DFT results

formula, system, method, remark, mean energy of the lowest Y d resonance in the conduction band relative to the VBM [eV], "Ed,min − EV for the lowest Y d level in the conduction band [eV]", top of the lowest Y d level in the conduction band above the valence band edge [eV], filling of the lowest Y d level in the conduction band [%], Y site-projected fraction of the lowest Y d-like CB state [%]
bulk GaAs (F-43m) in which Y substitutes for 6.25% of the Ga (N_Y = 1.4×10²¹ cm⁻³), "without spin-orbit coupling, periodic arrangement of neutral dopant atoms, undoped bulk r2SCAN cell dimensions", HSE06 on r²SCAN geometries, not checked against measurements, 2.76, 2.47, 2.96, 0.0, 49